First-principles data

Q: What does our DFT code (PBE, 216 sites) give for the NV⁻ center in 3C-SiC under (−0.8, −0.8, 0)% strain?
A: The zero-field splitting parameter D is 1054 MHz, the ¹³C isotropic hyperfine constant a at the C1 site is 57.4 MHz and the dipolar part b of the ¹³C hyperfine tensor at C1 is 21.6 MHz.

Task: estimate the PBE spin-spin tensor result for NV⁻ + Si(side) in a diamond host with lattice strain (+1%, +1%, +0.5%).
Answer: zero-field splitting parameter D 2944 MHz and E (ZFS) 436 MHz

Task: estimate the VASP (PBE) result for an uncharged SV defect in a (−1, −1, +1)%-strained 3C-SiC crystal.
Answer: zero-field splitting parameter D 1727 MHz and E (ZFS) 3.29 MHz